First-principles data

Q: What does r²SCAN+rVV10 give for monoclinic C10H7N3O5Zn (space group Cc, no. 9)?
A: The shear modulus is 14.7 GPa, the Young's modulus is 38.3 GPa, the Poisson ratio is 0.30, the density is 2.13 g/cm³, the hydrostatic bulk modulus is 19.6 GPa and the universal anisotropy index is 3.6.

Q: What does r²SCAN+U give for perovskite MnRbF3 (space group Pm-3m, no. 221)?
A: The shear modulus is 33.7 GPa, the Young's modulus is 87.0 GPa, the Poisson ratio is 0.29, the density is 4.29 g/cm³, the hydrostatic bulk modulus is 69.2 GPa and the universal anisotropy index is 0.09.
In the lab, it shows a shear modulus of 34 GPa (cubic perovskite), a Poisson's ratio of 0.284 (cubic perovskite, 300 K, Hill average of measured single-crystal elastic constants, ultrasonic pulse), a density of 4.32 g/cm³ (perovskite) and a bulk modulus of 67.5 GPa (perovskite, 300 K, adiabatic, ultrasonic pulse).

Q: What does r²SCAN give for rhombohedral AgPt2Y4 (space group R-3m, no. 166)?
A: The shear modulus is 25.4 GPa, the Young's modulus is 69.5 GPa, the Poisson ratio is 0.37, the density is 8.35 g/cm³, the hydrostatic bulk modulus is 85.9 GPa and the universal anisotropy index is 0.64.

Q: What does r²SCAN give for PtCuAl4 (space group P4/mmm)?
A: The shear modulus is 52.8 GPa, the Young's modulus is 138 GPa, the Poisson ratio is 0.31, the density is 6.15 g/cm³, the hydrostatic bulk modulus is 121 GPa and the universal anisotropy index is 0.11.

Task: estimate the r²SCAN result for tetragonal IrRhCaSi2 (space group I-4m2, no. 119).
Answer: shear modulus 92.6 GPa, Young's modulus 228 GPa, Poisson ratio 0.23, density 7.81 g/cm³, hydrostatic bulk modulus 139 GPa and universal anisotropy index 0.25

Q: What does r²SCAN give for orthorhombic EuKPO4 (space group Pnma, no. 62)?
A: The shear modulus is 30.8 GPa, the Young's modulus is 80.6 GPa, the Poisson ratio is 0.31, the density is 4.85 g/cm³, the hydrostatic bulk modulus is 70.2 GPa and the universal anisotropy index is 1.2.

Q: What does r²SCAN+rVV10 give for cubic Sn3PbTe4 (space group Pm-3m, no. 221)?
A: The shear modulus is 29.1 GPa, the Young's modulus is 72.1 GPa, the Poisson ratio is 0.24, the density is 6.88 g/cm³, the hydrostatic bulk modulus is 45.6 GPa and the universal anisotropy index is 2.7.

Q: What does r²SCAN+rVV10 give for hexagonal CrBa3S5 (space group P63/mcm, no. 193)?
A: The shear modulus is 28.2 GPa, the Young's modulus is 71.0 GPa, the Poisson ratio is 0.26, the density is 4.72 g/cm³, the hydrostatic bulk modulus is 49.2 GPa and the universal anisotropy index is 0.06.

Q: What does r²SCAN give for monoclinic Ti4Nd2O11 (space group C2/c, no. 15)?
A: The shear modulus is 68.8 GPa, the Young's modulus is 179 GPa, the Poisson ratio is 0.30, the density is 5.22 g/cm³, the hydrostatic bulk modulus is 148 GPa and the universal anisotropy index is 0.46.

Q: What does r²SCAN give for tetragonal AlRh4La2Ge3 (space group P-4m2, no. 115)?
A: The shear modulus is 37.1 GPa, the Young's modulus is 102 GPa, the Poisson ratio is 0.38, the density is 8.35 g/cm³, the hydrostatic bulk modulus is 137 GPa and the universal anisotropy index is 0.37.

Task: estimate the r²SCAN result for orthorhombic BiPtCa (space group Pnma, no. 62).
Answer: shear modulus 28.9 GPa, Young's modulus 77.0 GPa, Poisson ratio 0.33, density 10.3 g/cm³, hydrostatic bulk modulus 74.7 GPa and universal anisotropy index 0.40

Q: What does r²SCAN give for Ba2Pt6ZnSi (space group R-3m)?
A: The shear modulus is 29.0 GPa, the Young's modulus is 80.0 GPa, the Poisson ratio is 0.38, the density is 11.9 g/cm³, the hydrostatic bulk modulus is 109 GPa and the universal anisotropy index is 0.93.

Task: estimate the r²SCAN result for Pd3Zn8 (space group C2/m).
Answer: shear modulus 39.2 GPa, Young's modulus 107 GPa, Poisson ratio 0.37, density 9.14 g/cm³, hydrostatic bulk modulus 133 GPa and universal anisotropy index 5.6

Q: What does r²SCAN give for hexagonal CuNi4Y (space group P-6m2, no. 187)?
A: The shear modulus is 73.1 GPa, the Young's modulus is 190 GPa, the Poisson ratio is 0.30, the density is 7.97 g/cm³, the hydrostatic bulk modulus is 156 GPa and the universal anisotropy index is 0.08.

Q: What does r²SCAN give for YRuIrGe2 (space group I-4m2)?
A: The shear modulus is 81.2 GPa, the Young's modulus is 208 GPa, the Poisson ratio is 0.28, the density is 9.97 g/cm³, the hydrostatic bulk modulus is 157 GPa and the universal anisotropy index is 0.11.

Q: What does r²SCAN give for trigonal PbK2F6 (space group P-3m1, no. 164)?
A: The shear modulus is 14.9 GPa, the Young's modulus is 38.5 GPa, the Poisson ratio is 0.29, the density is 4.63 g/cm³, the hydrostatic bulk modulus is 30.1 GPa and the universal anisotropy index is 0.13.

Task: estimate the r²SCAN result for orthorhombic Zn4Ca2Ba (space group Immm, no. 71).
Answer: shear modulus 12.5 GPa, Young's modulus 33.2 GPa, Poisson ratio 0.32, density 4.17 g/cm³, hydrostatic bulk modulus 30.9 GPa and universal anisotropy index 0.71

Task: estimate the r²SCAN result for monoclinic Ga5Rh2 (space group C2/c, no. 15).
Answer: shear modulus 58.7 GPa, Young's modulus 150 GPa, Poisson ratio 0.28, density 8.29 g/cm³, hydrostatic bulk modulus 109 GPa and universal anisotropy index 0.70

Task: estimate the r²SCAN result for La3AsO3 (space group C2/m).
Answer: shear modulus 30.9 GPa, Young's modulus 82.9 GPa, Poisson ratio 0.34, density 6.06 g/cm³, hydrostatic bulk modulus 87.4 GPa and universal anisotropy index 0.54

Task: estimate the r²SCAN result for tetragonal MgPrSi2 (space group I41/amd, no. 141).
Answer: shear modulus 57.0 GPa, Young's modulus 137 GPa, Poisson ratio 0.20, density 4.35 g/cm³, hydrostatic bulk modulus 76.8 GPa and universal anisotropy index 0.07

Task: estimate the r²SCAN result for Ti4AgC3 (space group P63/mmc).
Answer: shear modulus 87.5 GPa, Young's modulus 224 GPa, Poisson ratio 0.28, density 5.71 g/cm³, hydrostatic bulk modulus 166 GPa and universal anisotropy index 1.3

Task: estimate the r²SCAN result for rhombohedral Ga4Rh2RuCa (space group R-3m, no. 166).
Answer: shear modulus 55.5 GPa, Young's modulus 141 GPa, Poisson ratio 0.27, density 7.73 g/cm³, hydrostatic bulk modulus 95.0 GPa and universal anisotropy index 1.2

Q: What does r²SCAN give for hexagonal Co12Ca2As7 (space group P-6, no. 174)?
A: The shear modulus is 80.5 GPa, the Young's modulus is 204 GPa, the Poisson ratio is 0.27, the density is 7.79 g/cm³, the hydrostatic bulk modulus is 144 GPa and the universal anisotropy index is 0.03.

Q: What does r²SCAN give for cubic InCu4Ho (space group F-43m, no. 216)?
A: The shear modulus is 60.4 GPa, the Young's modulus is 155 GPa, the Poisson ratio is 0.28, the density is 9.72 g/cm³, the hydrostatic bulk modulus is 119 GPa and the universal anisotropy index is 0.14.

Q: What does r²SCAN give for V2RhC (space group P63/mmc)?
A: The shear modulus is 112 GPa, the Young's modulus is 294 GPa, the Poisson ratio is 0.31, the density is 7.92 g/cm³, the hydrostatic bulk modulus is 259 GPa and the universal anisotropy index is 0.26.

Task: estimate the r²SCAN result for orthorhombic ScSi (space group Cmcm, no. 63).
Answer: shear modulus 74.2 GPa, Young's modulus 180 GPa, Poisson ratio 0.21, density 3.35 g/cm³, hydrostatic bulk modulus 104 GPa and universal anisotropy index 0.26
In the lab, ScSi (CrB type, Cmcm) shows a density of 3.36 g/cm³.

Task: estimate the r²SCAN result for monoclinic PdCo5 (space group C2/m, no. 12).
Answer: shear modulus 88.1 GPa, Young's modulus 230 GPa, Poisson ratio 0.31, density 9.55 g/cm³, hydrostatic bulk modulus 197 GPa and universal anisotropy index 1.5

Task: estimate the r²SCAN result for orthorhombic TiNiLa2S5 (space group Cmc21, no. 36).
Answer: shear modulus 40.8 GPa, Young's modulus 105 GPa, Poisson ratio 0.29, density 4.97 g/cm³, hydrostatic bulk modulus 81.5 GPa and universal anisotropy index 0.27

Q: What does r²SCAN+U give for triclinic V2MgO4 (space group P1, no. 1)?
A: The shear modulus is 70.8 GPa, the Young's modulus is 188 GPa, the Poisson ratio is 0.32, the density is 4.22 g/cm³, the hydrostatic bulk modulus is 178 GPa and the universal anisotropy index is 0.45.
When V2MgO4 (magnesiocoulsonite, spinel, Fd-3m) is measured, the density is 4.31 g/cm³ (natural mineral).

Q: What does r²SCAN give for tetragonal Cu2YSrO5 (space group P4/mmm, no. 123)?
A: The shear modulus is 65.4 GPa, the Young's modulus is 171 GPa, the Poisson ratio is 0.31, the density is 5.95 g/cm³, the hydrostatic bulk modulus is 141 GPa and the universal anisotropy index is 1.2.

Q: What does r²SCAN give for tetragonal NbSmNaKO5 (space group P4/nmm, no. 129)?
A: The shear modulus is 41.8 GPa, the Young's modulus is 108 GPa, the Poisson ratio is 0.29, the density is 4.81 g/cm³, the hydrostatic bulk modulus is 83.6 GPa and the universal anisotropy index is 0.75.

Q: What does r²SCAN+rVV10 give for AgBi5Te8 (space group F-43m)?
A: The shear modulus is 4.9 GPa, the Young's modulus is 14.1 GPa, the Poisson ratio is 0.44, the density is 6.87 g/cm³, the hydrostatic bulk modulus is 42.2 GPa and the universal anisotropy index is 0.44.